* Ba2IrScO6 (I4/mmm, #139): DFT-r2SCAN near-Fermi-level density of states (DOS, window half-width ≈ 0.4 eV) 0.290 states/eV per atom, spin polarisation in the vicinity of the Fermi level -83.79 %, max. atomic spin moment ms 1.116 μB
* Ba4TiRu3O12 (R-3m): DFT-PBEsol near-Fermi-level density of states (DOS, window half-width ≈ 0.4 eV) 0.450 states/eV per atom, spin polarisation in the vicinity of the Fermi level -14.39 %, max. atomic spin moment ms 0.762 μB
* Cu2PtNiAl4 (P4/mmm, #123): r2SCAN+rVV10 near-Fermi-level density of states (DOS, window half-width ≈ 0.4 eV) 0.225 states/eV per atom
* Mg2Sn5S5Se2 (R3m, #160), lattice fixed to that of Mg2Pb5S5Se2: DFT-PBEsol near-Fermi-level density of states (DOS, window half-width ≈ 0.4 eV) 0.064 states/eV per atom